Simulation summary

According to DFT-r2SCAN, monoclinic Sr<sub>5</sub>Si<sub>4</sub> (space group C2/m, No. 12) has a Drude plasma frequency of 1.57 eV, a Fermi-surface rms average of v<sub>F</sub> of 2.95 ×10⁵ m/s, a figure of merit ρ<sub>0λ</sub> of 63.6 ×10⁻¹⁶ Ω m², a minimum plasma energy ħω_p of 1.18 eV, a maximum plasma energy ħω_p of 1.87 eV and a best-axis ρλ of 47.3 ×10⁻¹⁶ Ω m².